Computed values

[DFT-r2SCAN] Cd5Hg2Au3Pd3 (space group C2/m, #12): shear modulus of elasticity = 18 GPa, modulus of elasticity in tension = 51 GPa
[DFT-PBEsol] Na7O6P (space group Cm, #8): shear modulus of elasticity = 21 GPa, modulus of elasticity in tension = 54 GPa